First-principles data

With transition-state theory on rev-vdW-DF2//r2SCAN+rVV10, we obtain for the reaction SiH3CH3(g) → SiH2CH3* + H* (dissociative adsorption) at two neighbouring rebonded atoms at a step's foot (bare Si and bare Si) on clean 2×1-reconstructed Si(001) surface containing rebonded SB steps (cell cross-section 4.73 nm² parallel to the surface) (remark: r2SCAN+rVV10 missed its lab check on barriers; other bonds change too; the steps were kept buckled, though a level form with spins is lower in some methods) a log10 of the rate constant of crossing the barrier in s⁻¹ (from the adsorbed state, 400 °C) of 10.4, a log10 of the rate constant of crossing the barrier in s⁻¹ (from the adsorbed state, 600 °C) of 10.9, a log10 of the rate constant of crossing the barrier in s⁻¹ (from the adsorbed state, 800 °C) of 11.2 and a log10 of the rate constant of crossing the barrier in s⁻¹ (from the adsorbed state, 1000 °C) of 11.4.